crystal, space group, system, functional, result
hexagonal Mg6La2Ge3(10-10) slab, P-62m, 14.2 Å thick film, DFT-r2SCAN, work function 3.71 eV
monoclinic MgCd2Se3(110) slab, C2/m, 11.2 Å thick film, DFT-HSE06, electron affinity 3.79 eV